Simulation summary

PtZn2Ga (P6_3/mmc) by BLYP -> density of states within about 0.2 eV of the Fermi level 0.228 states/eV per atom
IrPdCuGa (F-43m) by WC -> density of states within about 0.2 eV of the Fermi level 0.361 states/eV per atom, mean Fermi velocity 5.561 10⁵ m/s
Pt2CuAl (P4/mmm) by HISS -> density of states within about 0.2 eV of the Fermi level 0.161 states/eV per atom, mean Fermi velocity 8.751 10⁵ m/s
Sr2FeO2F2 (I4/mmm) by r2SCAN -> density of states within about 0.2 eV of the Fermi level 0.093 states/eV per atom, spin polarisation near the Fermi level -43.09 %, largest spin moment on one atom 3.357 μB
MgCu2In (Fm-3m) by MS2 -> density of states within about 0.2 eV of the Fermi level 0.209 states/eV per atom, mean Fermi velocity 12.73 10⁵ m/s
Sr2MnO3 (Immm), uniaxially strained by +1% along [010] by LDA -> density of states within about 0.2 eV of the Fermi level 0.194 states/eV per atom, spin polarisation near the Fermi level -31.00 %, largest spin moment on one atom 3.134 μB
Sc4Ru (I4/m) by r2SCAN -> density of states within about 0.2 eV of the Fermi level 1.014 states/eV per atom
Hf3Bi (Pm-3n) by r²SCAN+rVV10 -> density of states within about 0.2 eV of the Fermi level 1.153 states/eV per atom
Pt3In (I4/mmm) by r2SCAN -> density of states within about 0.2 eV of the Fermi level 0.626 states/eV per atom
BaPdTe (P-6m2) by rev-vdW-DF2 -> density of states within about 0.2 eV of the Fermi level 0.136 states/eV per atom, shear modulus (Hill average) 24.14 GPa, Young's modulus (Hill average) 62.80 GPa, elastic constant C11 99.48 GPa, elastic constant C12 57.73 GPa, elastic constant C13 26.11 GPa
CaNiPN (P4/nmm) by revTPSS -> density of states within about 0.2 eV of the Fermi level 0.392 states/eV per atom
WPdNi4 (F-43m) by AM05 -> density of states within about 0.2 eV of the Fermi level 0.821 states/eV per atom